When C4H5N3O2 [P1, triclinic] (at 6 GPa) is calculated with LDA, the theoretical E_gap is 1.8 eV.
When PdPtNi4B2 [Amm2] (-0.8% biaxial strain in the (001) plane) is calculated with r²SCAN, the distance from nickel to the furthest atom in its first coordination sphere is 2.033 Å and the strain along the (001) plane normal is 1.024 %.
When C10H12As2O8S2 [P-1, triclinic] is calculated with LDA, the theoretical direct band gap is 1.321 eV.
When Ni3CuSn3 [Cm, monoclinic] is calculated with TM, the mean density of states in a window of roughly ±0.2 eV centred on EF is 0.532 states/eV per atom.
When TiAu4 [I4/m, tetragonal] is calculated with HSE06, the formation energy per atom is -0.3 eV atom⁻¹.
We ran r²SCAN on TiPt3Li2 [Cmmm, orthorhombic] (in the TiPt3Au2 lattice) and found that its mean density of states in a window of roughly ±0.2 eV centred on EF is 0.429 states/eV per atom.
When ScRhGeAl4 [P4/mmm, tetragonal] is calculated with HSE06, the formation energy per atom is -0.7 eV atom⁻¹.
When CaNiF6 [R-3, rhombohedral] is calculated with HSE06, the theoretical E_gap is 4.3 eV.